Simulation summary

crystal; symmetry; functional; result
BiFMgO2; #99; r2SCAN meta-GGA; "electron mass m* in the basal (ab) plane 0.34 m_e; electron m* (∥ c) 0.52 m_e"
Pd2RaS4; #11; r2SCAN meta-GGA; "electron effective mass at 4° from the normal to the bc plane 0.49 m_e; electron mass 4° off the c-axis 1.7 m_e; electron effective mass along b 2.1 m_e"
Cl6KNaTa; #163; r2SCAN+rVV10; "electron mass m* in the basal (ab) plane 4.8 m_e; electron m* (∥ c) 8.2 m_e"
CeO12Rb2W3; #166; r2SCAN meta-GGA; "electron mass m* in the basal (ab) plane 19 m_e; electron m* (∥ c) 8.2 m_e"
BiBr6K2Na; #14; r2SCAN+rVV10; "electron effective mass along b 0.66 m_e; electron effective mass at 25° from the normal to the bc plane 1.3 m_e; electron effective mass along an axis tilted 5 degrees from [10−1] 1.9 m_e"
K4O6Os; #167; r2SCAN meta-GGA; "electron mass m* in the basal (ab) plane 7.0 m_e; electron m* (∥ c) 10 m_e"
GeSe (germanium selenide); #44; r2SCAN+rVV10; "electron effective mass along b 0.16 m_e; electron effective mass along a 0.26 m_e; electron m* (∥ c) 0.68 m_e"
Br2HfN2Ti; #25; r2SCAN+rVV10; "electron effective mass along a 0.32 m_e; electron effective mass along b 0.41 m_e"
Cl2Lu2O7Ta2; #12; r2SCAN meta-GGA; "electron effective mass along b 0.72 m_e; electron m* (∥ c) 1.9 m_e"
Ba2O6TiV; #139; r2SCAN+U; "electron mass m* in the basal (ab) plane 1.3 m_e; electron m* (∥ c) 0.62 m_e"
Ca3Se4Sr; #65; r2SCAN+rVV10; "electron effective mass along b 0.40 m_e; electron effective mass along a 0.42 m_e; electron m* (∥ c) 0.42 m_e"
Ni4Sb4Ti2Zr; #121; r2SCAN meta-GGA; "electron mass m* in the basal (ab) plane 2.2 m_e; electron m* (∥ c) 0.65 m_e"
AgSeTe; #1; r2SCAN+rVV10; "m_e* at 13° from b 0.17 m_e; electron effective mass in a direction tilted 20 degrees from the a axis 0.32 m_e; electron effective mass at 8° from the normal to the ab plane 0.70 m_e"
AlSe3Y; #8; r2SCAN+rVV10; "electron effective mass along b 0.30 m_e; electron effective mass at 6° from the normal to the ab plane 0.59 m_e; electron effective mass in a direction tilted 6 degrees from the a axis 4.3 m_e"
C18H9N5; #2; r2SCAN+rVV10; "electron effective mass along an axis tilted 15 degrees from [01−1] 6.6 m_e; electron effective mass along an axis tilted 13 degrees from [111] 18 m_e; electron effective mass at 25° from the normal to the bc plane 41 m_e"
CrNb2O6; #15; r2SCAN+U; "electron effective mass at 3° from the normal to the ab plane 1.2 m_e; electron effective mass along b 1.9 m_e; electron effective mass in a direction tilted 3 degrees from the a axis 3.3 m_e"